Task: estimate the HSE06+D3(BJ)//r2SCAN+rVV10 result for a single Ir adatom on hydroxylated α-Al2O3(0001), with 15.3 bridging OH per nm² (unreacted with the surface) (remark: the same calculation in r2SCAN+rVV10 missed its lab check).
Answer: binding energy against the free atom (positive if bound) 1.36 eV

Task: estimate the LDA on r2SCAN+rVV10 geometries result for a shorted MIM capacitor with a wurtzite Al$_{0.67}$Sc$_{0.33}$N(0001) dielectric and Al(111) electrodes (8 cation planes thick, ordered alloy with zigzag chains of the rarer cation, fcc Al strained to fit the film, abrupt single-domain model, with 2/3 N added for each outermost cation at its top interface, polarized toward the top interface) (remark: the same calculation in HSE06 missed its lab check; an electrode reconstructed).
Answer: electron barrier (interface that the polarization points away from) 0.66 eV, electron barrier (interface that the polarization points toward) 0.66 eV, hole barrier (interface that the polarization points away from) 2.16 eV and hole barrier (interface that the polarization points toward) 2.16 eV

Q: What does harmonic transition-state theory on rev-vdW-DF2 give for the reaction TaF3* → TaF2* + F* on N-terminated ε-TaN(10-11) (remark: this method missed its lab check on barriers)?
A: The log10 of the forward rate constant in s⁻¹ (200 °C) is 8.4, the log10 of the forward rate constant in s⁻¹ (300 °C) is 9.1, the log10 of the forward rate constant in s⁻¹ (400 °C) is 9.7, the log10 of the backward rate constant in s⁻¹ (300 °C, per site at unit coverages) is 4.4 and the log10 of the reaction probability per collision from the gas (300 °C) is 0.0.

Q: What does harmonic transition-state theory on r2SCAN+rVV10//rev-vdW-DF2 give for bond cleavage in MoNBr$_{3}$* yielding MoNBr$_{2}$* and Br* on the Mo/N-terminated (001) facet of β-phase Mo$_{2}$N (remark: the same calculation in rev-vdW-DF2 missed its lab check on barriers; the barrier may be far too high, as the path may not begin at the reactant's lowest pose)?
A: The log10 of the forward rate constant in s⁻¹ (200 °C) is 8.6, the log10 of the forward rate constant in s⁻¹ (300 °C) is 9.3, the log10 of the forward rate constant in s⁻¹ (400 °C) is 9.8 and the log10 of the backward rate constant in s⁻¹ (300 °C, per site at unit coverages) is 8.6.